Simulation summary

LiF (100), ligand transfer F* + AlCl(CH3)2 → CH3* + AlFCl(CH3), which hands CH3 to a top Li atom (originally bonded to 5 F), cell area 1.18 nm² by r2SCAN+rVV10 => bond distance of the new C–Li bond in the final state 2.34 Å
Co in P63/mmc, (0001) cleavage through a layer of interstitial H, hydrogen sheet concentration 19.12/nm², equivalent to 1 in each primitive planar cell, neutral supercell, split at an interlayer distance of 1.98 Å by RPBE on rescaled PBEsol geometries => E_seg per H atom (bulk → relaxed cleavage surface, negative values weaken cohesion) -0.56 eV, relaxed (W_sep − W_sep,pure)/W_sep,pure -43.3 %
Ru(CH2CHCH2)2(cod)/O3 thermal ALD process for Ru on Ru(0001), doses: 10 Pa for 2 s then 100 Pa for 10 s, with 5 s purges, cod: 1,5-cyclooctadiene by a mean-field microkinetic model on optB88-vdW//rev-vdW-DF2 (worse than guessing on published processes) (remark: this model missed its lab check; the model has no sink for the precursor's carbon, so any that stays limits growth; no sign that the precursor is stable; near this end, the cycles swing, perhaps falsely, and their mean is taken) => upper edge of the ALD window within the scanned range of 50 to 400 °C 400 °C
amorphous HfO2 with 6.7 F per nm², band of the Hf-F stretch of F bonded to Hf (mixed with the antisymmetric Hf-O stretch of O bonded to three Hf; one mode per cell), 1.2 nm² cell by rev-vdW-DF2 (remark: such values missed their lab check in r2SCAN+rVV10; one small patch, and a learned potential made the glass) => band position (harmonic approximation) 629 cm-1
amorphous In-Ga-O with In:Ga = 3:1, In atom (bonded to 5 O; to 6 O without the defect; 2.51 Å from the defect) at interstitial H (charge +1; as a hydroxyl; nearest metals Ga at 2.4 Å, In at 2.5 Å, Ga at 2.5 Å, In at 2.6 Å and In at 3.3 Å) by HSE06 on r2SCAN geometries (remark: such values missed their lab check, which had only other elements; a learned potential made the glass) => ¹¹⁵In quadrupole coupling C_Q (eQV_zz/h) 176 MHz
(101) face of alpha-cristobalite SiO2 carrying 4.9 hydroxyls per square nanometre as single silanols, N atom (in C9H22N3, which has no bond to the surface; bonded to H and 2 C; donating an H bond to O) of reacted N,N'-diisopropyl-N'',N''-dimethylguanidine (turned into C9H22N3 (with H from the slab, with no bond to the surface)), θ = 0.61 nm⁻² by HSE06 ΔSCF on r2SCAN+rVV10 geometries (remark: its lab check passed, but had no case like this; other products may be lower) => N 1s binding energy (referenced to the vacuum level of the adsorbate-free surface, calibrated to one measured line) 405.27 eV
bare CoSi2(111), ending in a Si-Co-Si trilayer, O atom (in C3H5O; bonded to C, and to Si of the surface) of reacted EtCOOH (split into C3H5O (on Co and Si) and OH (on Si)), coverage 0.91 per nm² by r2SCAN ΔSCF on r2SCAN+rVV10 geometries (remark: its lab check passed, but had no case like this; other products may be lower) => O 1s core-electron binding energy (CEBE) from E_F on a scale anchored to one measured line 531.70 eV
the gas-phase dissociative electron attachment e⁻ + SiCl3(NHMe) → SiCl2(NHMe) + Cl⁻ by r2SCAN-D4//ωB97X-D3(BJ) (remark: not checked against measurements) => thermochemical onset at 0 K 1.04 eV
gaseous tBuCl, name: tert-butyl chloride by ωB97M-V//ωB97X-D3(BJ) => proportion of Cl 3p character in the vertically ionised molecular orbital 80 %, proportion of C 2p character in the vertically ionised molecular orbital 14 %, RMS radius of the orbital vacated by vertical ionization 1.6 Å
a-Si3N4 surface bearing 4.3 NH2 groups and 4.3 NH groups per nm², WF6 adsorbed on a full inhibitor layer of acetic acid (bound by AcOH + NH2* → C2H3O2* + NH3; 4.3 per nm²), supercell area of 1.16 nm² by transition-state theory on r2SCAN+rVV10 (remark: not checked against measurements; one patch of a glass that a learned potential made; the slab has a lower form; with estimated vibrations) => Arrhenius activation energy for molecular desorption (400 °C) 0.36 eV, log10 of the desorption prefactor of the molecularly adsorbed species in s⁻¹ at 400 °C 15.5, log10 k_des (k_des in s⁻¹) for desorption of the intact molecule at 250 °C 12.0, log10 k_des (k_des in s⁻¹) for desorption of the intact molecule at 400 °C 12.8
regular Al-O bond near the interface of Al2O3 on Al0.25Ga0.75N(0001), 1.6 Å into the amorphous Al2O3 from interface 1, the Ga face, (0001), of Al0.25Ga0.75N against Al2O3, total charge 0, reaction: among the atoms of Al-O + H2O, a step that breaks Ga-O, O-Al, O-Al, Al-O and O-H and forms Ga-O, Al-O, O-H, O-Al, Al-O, Al-O and Al-O by r²SCAN (remark: one path at one site in one model; a more direct path may be much lower; more than one step, with one saddle converged; only H's modes are counted, with one too many at the saddle; not checked against measurements) => forward-barrier shift from zero-point motion with hydrogen -0.063 eV, forward-barrier shift from zero-point motion with deuterium -0.044 eV, ZPE correction to the reverse activation energy (H) -0.039 eV, ZPE correction to the reverse activation energy (D) -0.027 eV, reaction-energy shift from zero-point motion for ¹H -0.024 eV, ZPE correction to the reaction energy (D) -0.017 eV
amorphous In-Ga-O with In:Ga = 1:5, O atom (neighbours Ga at 1.84 Å (which has 4 O), Ga at 1.85 Å (5 O), Ga at 1.95 Å (5 O)), pristine, quenched model 2 by LAK ΔSCF on r2SCAN geometries (remark: not checked against measurements; a learned potential made the glass) => O 1s chemical shift in binding energy, referenced to the average of all O sites in the defect-free film 0.41 eV